Within r2SCAN, an O atom (bonded to 2 Ga and 1 Zn; 3.88 Å from the defect) at interstitial H (charge -1; as H on metal; nearest metals Ga at 1.5 Å, Zn at 2.7 Å, Ga at 2.8 Å, Ga at 3.0 Å and In at 3.0 Å) in low-density a-InGaZnO4 model with ρ = 5.24 g·cm⁻³ (remark: not checked against measurements; a learned potential made the glass; usually not the lowest form at this charge; without the cell's charged background, about 0.2 eV higher per unit of positive charge; with the core hole its sign may differ) is found to have an O 1s binding energy shift without final-state effects, relative to the O average in the defect-free film of -0.16 eV and an initial-state O 1s core-level shift (CLS) from the same atom's binding energy in the pristine structure of 0.11 eV.